## monoclinic NaCu$_3$ZrTeSeS$_2$ (Cm)
WC results
remark: doubtful: it includes the strain energy of another functional's geometry
formation energy from the elements: -0.7 eV/atom